{"compound": "In2CsClBr2", "space_group": "I4/mmm", "method": "HSE", "effective mass of electrons [mₑ]": 0.74}
{"compound": "AlPS2Se2", "space_group": "P1", "method": "r²SCAN", "average volume per atom [Å3/atom]": 24.9}
{"compound": "Na2PtSe2", "space_group": "Cmc21", "method": "GW (G0W0@r2SCAN)", "theoretical band gap [eV]": 2.08}
{"compound": "Pd4Se", "space_group": "P-42_1c", "system": "-1% equibiaxial strain in (001)", "method": "r²SCAN", "lowest optical-branch frequency at the BZ center (negative for an imaginary mode) [cm^-1]": 66.53}